Computed values

La₂CaTe₄ (100) surface (I-42d, #122); r2SCAN+rVV10; γ_surf: 0.66 J m-2
MoCrO₄ (010) surface (Cmmm, #65); r2SCAN; γ_surf: 0.97 J m-2